PET-OMat-S (machine-learned potential) gives Er₂CaS₃ in No. 164 a lowest q = 0 optical phonon frequency ν_opt (minus sign if imaginary) of 90.87 cm^-1.
SCAN0 gives Al₄GaP₅ in No. 119 (at the lattice parameters of GaAl₄As₅) a calculated minimum direct band gap of 3.310 eV.